Simulation summary

Q: What does r2SCAN+rVV10 shifted to the HSE06 gap give for orthorhombic tin tetrafluoride (SnF4) (Cmmm, no. 65)?
A: The RI (long-wavelength limit) is 1.53, the clamped-ion dielectric permittivity ε(∞) is 2.34, the refractive index n (λ = 589 nm) is 1.54, the birefringence Δn at long wavelengths is 0.082, the Δn(589 nm) is 0.085 and the V-number is 67.

Task: estimate the r2SCAN shifted to the HSE06 gap result for Na3P11 (Pbcn).
Answer: RI (long-wavelength limit) 2.59, clamped-ion dielectric permittivity ε(∞) 6.69, refractive index n (λ = 589 nm) 2.81, birefringence Δn at long wavelengths 0.183, Δn(589 nm) 0.223 and energy at which direct absorption first reaches 1 per micrometre 2.74 eV

Q: What does r2SCAN+U shifted to the HSE06 gap give for tetragonal MoHfBa2O6 (I4/mmm, no. 139)?
A: The RI (long-wavelength limit) is 2.23, the clamped-ion dielectric permittivity ε(∞) is 4.96, the refractive index n (λ = 589 nm) is 2.33, the birefringence Δn at long wavelengths is 0.046, the Δn(589 nm) is 0.062 and the energy at which direct absorption first reaches 1 per micrometre is 2.99 eV.

Q: What does r2SCAN+rVV10 shifted to the HSE06 gap give for triclinic C18H11BrCl2N2O (P-1, no. 2)?
A: The RI (long-wavelength limit) is 1.88, the clamped-ion dielectric permittivity ε(∞) is 3.54, the refractive index n (λ = 589 nm) is 1.97, the birefringence Δn at long wavelengths is 0.336, the Δn(589 nm) is 0.445 and the V-number is 11.

Q: What does r2SCAN+rVV10 shifted to the HSE06 gap give for BaPtBr4 (I-4m2)?
A: The RI (long-wavelength limit) is 1.90, the clamped-ion dielectric permittivity ε(∞) is 3.61, the refractive index n (λ = 589 nm) is 1.95, the birefringence Δn at long wavelengths is 0.237, the Δn(589 nm) is 0.270 and the V-number is 22.

Task: estimate the r2SCAN shifted to the HSE06 gap result for cubic silver tetrathioarsenate (Ag3AsS4) (P-43n, no. 218).
Answer: RI (long-wavelength limit) 2.65, clamped-ion dielectric permittivity ε(∞) 7.04, refractive index n (λ = 589 nm) 2.98, energy at which direct absorption first reaches 1 per micrometre 2.16 eV, calculated absorption edge offset above Eg 0.77 eV and energy at which direct absorption first reaches 10 per micrometre 2.55 eV

Task: estimate the r2SCAN+U shifted to the HSE06 gap result for cubic ReFe3Sr4O12 (Im-3m, no. 229).
Answer: RI (long-wavelength limit) 2.39, clamped-ion dielectric permittivity ε(∞) 5.73, refractive index n (λ = 589 nm) 2.56, energy at which direct absorption first reaches 1 per micrometre 1.57 eV, calculated absorption edge offset above Eg 0.11 eV and energy at which direct absorption first reaches 10 per micrometre 2.93 eV

Task: estimate the r2SCAN+U shifted to the HSE06 gap result for monoclinic NiMg2O3 (C2/m, no. 12).
Answer: RI (long-wavelength limit) 1.82, clamped-ion dielectric permittivity ε(∞) 3.30, refractive index n (λ = 589 nm) 1.84, birefringence Δn at long wavelengths 0.004, Δn(589 nm) 0.005 and V-number 48

Task: estimate the r2SCAN+rVV10 shifted to the HSE06 gap result for monoclinic TmSm2Cs3Se6 (C2/m, no. 12).
Answer: RI (long-wavelength limit) 2.29, clamped-ion dielectric permittivity ε(∞) 5.23, refractive index n (λ = 589 nm) 2.44, birefringence Δn at long wavelengths 0.078, Δn(589 nm) 0.111 and V-number 10

Q: What does r2SCAN shifted to the HSE06 gap give for orthorhombic CuSr2F6 (Cmce, no. 64)?
A: The RI (long-wavelength limit) is 1.45, the clamped-ion dielectric permittivity ε(∞) is 2.10, the refractive index n (λ = 589 nm) is 1.45, the birefringence Δn at long wavelengths is 0.013, the Δn(589 nm) is 0.014 and the V-number is 100.

Task: estimate the r2SCAN+rVV10 shifted to the HSE06 gap result for triclinic Sn4SrTe6 (P1, no. 1).
Answer: RI (long-wavelength limit) 4.54, clamped-ion dielectric permittivity ε(∞) 20.6, refractive index n (λ = 589 nm) 3.83, birefringence Δn at long wavelengths 1.945, Δn(589 nm) 2.100 and energy at which direct absorption first reaches 1 per micrometre 0.79 eV

Task: estimate the r2SCAN+rVV10 shifted to the HSE06 gap result for trigonal Al2Ca2Se5 (P-3m1, no. 164).
Answer: RI (long-wavelength limit) 2.31, clamped-ion dielectric permittivity ε(∞) 5.34, refractive index n (λ = 589 nm) 2.43, birefringence Δn at long wavelengths 0.046, Δn(589 nm) 0.069 and energy at which direct absorption first reaches 1 per micrometre 2.86 eV

Q: What does r2SCAN+rVV10 shifted to the HSE06 gap give for tetragonal In2CuAgTe4 (I-4, no. 82)?
A: The RI (long-wavelength limit) is 3.14, the clamped-ion dielectric permittivity ε(∞) is 9.83, the refractive index n (λ = 589 nm) is 3.84, the birefringence Δn at long wavelengths is 0.041, the Δn(589 nm) is 0.103 and the energy at which direct absorption first reaches 1 per micrometre is 0.99 eV.

Q: What does r2SCAN+U shifted to the HSE06 gap give for NaCa2VF8 (Cmmm)?
A: The RI (long-wavelength limit) is 1.43, the clamped-ion dielectric permittivity ε(∞) is 2.03, the refractive index n (λ = 589 nm) is 1.43, the birefringence Δn at long wavelengths is 0.047, the Δn(589 nm) is 0.049 and the V-number is 82.

Task: estimate the r2SCAN shifted to the HSE06 gap result for trigonal AuPtAgF6 (P-31c, no. 163).
Answer: RI (long-wavelength limit) 1.99, clamped-ion dielectric permittivity ε(∞) 3.95, refractive index n (λ = 589 nm) 2.13, birefringence Δn at long wavelengths 0.119, Δn(589 nm) 0.147 and energy at which direct absorption first reaches 1 per micrometre 3.08 eV

Q: What does r2SCAN+rVV10 shifted to the HSE06 gap give for monoclinic tricalcium diphosphide (Ca3P2) (C2/m, no. 12)?
A: The RI (long-wavelength limit) is 2.54, the clamped-ion dielectric permittivity ε(∞) is 6.44, the refractive index n (λ = 589 nm) is 2.85, the birefringence Δn at long wavelengths is 0.062, the Δn(589 nm) is 0.089 and the energy at which direct absorption first reaches 1 per micrometre is 2.71 eV.